1. TiWN2 (space group P3m1): DFT-PBEsol lattice constant a 3.028 Å, lattice constant c 5.863 Å, density 9.264 g/cm³, mean distance to the nearest neighbour 1.934 Å